When the Bi adatom defect in free-standing monolayer MoTe₂ (2H phase) is calculated with rev-vdW-DF2, the ground-state charge for electron chemical potential at midgap is 0.00 e.
We ran r²SCAN+rVV10 on tungsten interstitial embedded in the layer of an unsupported 2H-WSe₂ monolayer and found that its ground-state charge for electron chemical potential at midgap is 0.00 e.
We ran r²SCAN+rVV10 on an adatom of H on free-standing monolayer MoS2 (2H) under 4% biaxial tension and found that its ground-state charge for electron chemical potential at midgap is 1 e.
When As_B defect in a freestanding h-BN monolayer is calculated with dielectric-dependent range-separated hybrid r²SCAN, the ground-state charge for electron chemical potential at midgap is 0.00 e, the most positive thermodynamically stable charge is 1 e and the q_min (stable charge states) is 0.00 e.
We ran rev-vdW-DF2 on gallium adatom on a single layer of GaTe in vacuum, with no substrate and found that its ground-state charge for electron chemical potential at midgap is 1 e.
We ran r²SCAN+rVV10 on cobalt interstitial embedded in the layer of an unsupported 2H-MoSe₂ monolayer and found that its ground-state charge for electron chemical potential at midgap is 0.00 e.
When B_In defect in a free-standing InSe monolayer is calculated with r²SCAN+rVV10, the ground-state charge for electron chemical potential at midgap is 0.00 e.
When S-site P in free-standing 2H-WS₂ single layer is calculated with r²SCAN+rVV10, the ground-state charge for electron chemical potential at midgap is -1 e.